First-principles data

the gas-phase dissociative ionization e⁻ + Ti(NMe2) → Ti + NMe2⁺ (rearranged) + 2 e⁻
functional: PBE0-D3(BJ)//ωB97X-D3(BJ)
remark: not checked against measurements; a ground state's spin is unsure
0 K thermochemical threshold energy: 8.99 eV

gas-phase dissociative ionization e⁻ + GeCl2(NMe2) → GeCl2 + NMe2⁺ (rearranged) + 2 e⁻
functional: CCSD(T)//ωB97X-D3(BJ)
remark: not checked against measurements
0 K thermochemical threshold energy: 7.03 eV

gas-phase dissociative electron attachment e⁻ + Co(EtCp)(OH) → Co(OH) + EtCp⁻
functional: PBE0-D3(BJ)//ωB97X-D3(BJ)
remark: not checked against measurements
0 K thermochemical threshold energy: 1.83 eV

gas-phase dissociative electron attachment e⁻ + PtHMe(cod) → PtH(cod)⁻ (rearranged) + CH3, cod: 1,5-cyclooctadiene
functional: ωB97M-V//ωB97X-D3(BJ)
remark: not checked against measurements
0 K thermochemical threshold energy: 1.99 eV

gas-phase dissociative ionization e⁻ + Cu(acac)(PMe3) → Cu(PMe3) + acac⁺ (rearranged) + 2 e⁻, acac: acetylacetonato
functional: PBE0-D3(BJ)//ωB97X-D3(BJ)
remark: not checked against measurements
0 K thermochemical threshold energy: 12.61 eV

gas-phase dissociative electron attachment e⁻ + PhNMe2 → Ph + NMe2⁻, parent molecule: N,N-dimethylaniline
functional: CCSD(T)//ωB97X-D3(BJ)
remark: not checked against measurements
0 K thermochemical threshold energy: 3.50 eV

the gas-phase ion-pair formation e⁻ + BMe2(OCH2CF3) → BMe(OCH2CF3)⁺ + CH3⁻ + e⁻
functional: CCSD(T)//ωB97X-D3(BJ)
remark: not checked against measurements
0 K thermochemical threshold energy: 10.51 eV

gas-phase dissociative electron attachment e⁻ + LaCp2Br → LaCp2⁻ + Br
functional: PBE0-D3(BJ)//ωB97X-D3(BJ)
remark: not checked against measurements; a ground state's spin is unsure
0 K thermochemical threshold energy: 4.24 eV

gas-phase dissociative electron attachment e⁻ + CoH(cod) → Co(cod)⁻ + H, cod: 1,5-cyclooctadiene
functional: ωB97M-V//ωB97X-D3(BJ)
remark: not checked against measurements; a ground state's spin is unsure; spin-contaminated
0 K thermochemical threshold energy: 2.82 eV

gas-phase dissociative electron attachment e⁻ + ZnCl2(NCMe) → ZnCl(NCMe)⁻ (as loosely held pieces) + Cl, NCMe: acetonitrile
functional: CCSD(T)//ωB97X-D3(BJ)
remark: not checked against measurements
0 K thermochemical threshold energy: 2.47 eV

the gas-phase dissociative electron attachment e⁻ + ScCl3(NCMe) → ScCl3⁻ + MeCN, NCMe: acetonitrile
functional: CCSD(T)//ωB97X-D3(BJ)
remark: not checked against measurements
0 K thermochemical threshold energy: -0.26 eV

the gas-phase dissociative ionization e⁻ + SeMePh → SePh⁺ + CH3 + 2 e⁻
functional: CCSD(T)//ωB97X-D3(BJ)
remark: not checked against measurements
0 K thermochemical threshold energy: 10.83 eV